DFT results

NbWC2 in P-6m2, neutral Nb vacancy, 32-atom cell by DFT-r2SCAN → mean outward displacement of first-shell atoms from the defect site 0.012 Å, largest host-atom relaxation distance 0.158 Å
InSb3Se6 in Cm, No. 8, neutral vacant Se site (VSe) (site 5 of 6), 30-site supercell by PBE+D3(BJ) → mean outward displacement of first-shell atoms from the defect site -0.152 Å, largest host-atom relaxation distance 0.160 Å
Na6PBi in P-6m2, No. 187, neutral vacant Na site (VNa) (11-fold site), 24-site supercell by DFT-PBEsol → mean outward displacement of first-shell atoms from the defect site -0.105 Å, largest host-atom relaxation distance 0.505 Å
Sc3NSe3 in P-62m, No. 189, neutral Sc on the Se site (ScSe), 28-site supercell by PBE+D3(BJ) → mean outward displacement of first-shell atoms from the defect site 0.144 Å, largest host-atom relaxation distance 2.019 Å
Ca4Te3Se in Pm-3m, No. 221, neutral Te on the Ca site (TeCa) (next to 6 Te), 32-site supercell by DFT-PBEsol → mean outward displacement of first-shell atoms from the defect site 0.027 Å, largest host-atom relaxation distance 0.176 Å
Cd2Zn3S3Te2 in R3m, No. 160, neutral vacant Zn site (VZn) (site 2 of 3), 30-site supercell by DFT-r2SCAN → mean outward displacement of first-shell atoms from the defect site 0.151 Å, largest host-atom relaxation distance 0.282 Å
ZrPtSe3Te in P3m1, No. 156, neutral vacant Pt site (VPt), 24-site supercell by r2SCAN+D3(BJ) → mean outward displacement of first-shell atoms from the defect site -0.120 Å, largest host-atom relaxation distance 0.819 Å
D019 Ni3Sn, neutral Ni on the Sn site (NiSn), 24-site supercell by DFT-PBEsol → mean outward displacement of first-shell atoms from the defect site -0.071 Å, largest host-atom relaxation distance 0.080 Å